{"compound": "tmm adsorbed on Cu(111)", "system": "tmm: trimethylenemethane", "method": "rev-vdW-DF2", "remark": "this method missed its lab check", "formation energy (against CH4(g) and H2(g)) [eV]": 4.02}
{"compound": "clean W(110)", "system": "reaction OctSH → C8H17S* + H* (by C-H scission; OctSH = 1-octanethiol), 1.48 nm² cell, gas at 10 Pa", "method": "transition-state theory on rev-vdW-DF2//r²SCAN+rVV10", "remark": "this method missed its lab check on sticking probabilities; crowded by its periodic images; with estimated vibrations", "log10 of the net rate per site in s⁻¹, ignoring competing reactions (150 °C)": 3.5, "log10 of the net rate per site in s⁻¹, ignoring competing reactions (250 °C)": 4.2, "log10 of the net rate per site in s⁻¹, ignoring competing reactions (350 °C)": 4.2, "log10 of the net rate per site in s⁻¹, ignoring competing reactions (450 °C)": 4.2}